Calculated properties

compound	method	remark	electron barrier [eV]	hole barrier [eV]
cubic Fe4N (110)/trigonal Te (10-10) Schottky contact	r2SCAN+rVV10 with HSE06 band edges	this method failed a lab check: a barrier's change between two metals on one substrate	0.43	-0.02
hexagonal LiPd (10-11)/trigonal MgI2 (0001) Schottky contact	r2SCAN+rVV10 with HSE06 band edges	this method failed a lab check: a barrier's change between two metals on one substrate	0.44	3.69